Q: What does HSE06 on r2SCAN geometries give for a Zn atom (bonded to 3 O; to 4 O without the defect; 1.57 Å from the defect) at an O vacancy (charge 0; the missing O was bonded to 1 Ga and 2 Zn; nearest metals Zn at 1.4 Å, Zn at 1.6 Å, Ga at 1.6 Å, Zn at 3.5 Å and Ga at 3.6 Å) in InGaZnO₄ in a low-density amorphous state at 5.24 g/cm³ (remark: such values missed their lab check; a learned potential made the glass)?
A: The quadrupole coupling C_Q of ⁶⁷Zn is -11.5 MHz.